DFT results

| Formula | Space group | Case | Method | Result |
|---|---|---|---|---|
| triclinic SrHgB2O5 | P-1 | gap: HSE06, wavelength: 589, thickness: 500 | an independent-particle absorption spectrum (r²SCAN, shifted to HSE06's gap) | theoretical optical absorption edge minus bandgap 0.75 eV; refractive index at 589 nm 1.77; optical birefringence at 589 nm 0.207 |
| monoclinic ordered Ba3V2Se0.5S7.5 | Cc | - | DFT-r2SCAN | shear modulus μ 11 GPa; Young modulus 29 GPa |